- cubic AgRb₂AsCl₆ [Fm-3m, #225]: r²SCAN+rVV10 mean electron mass 0.36 electron masses
- rhombohedral CaSiH [R-3m, #166]: PBEsol resistivity at 300 K 44.7 μΩ cm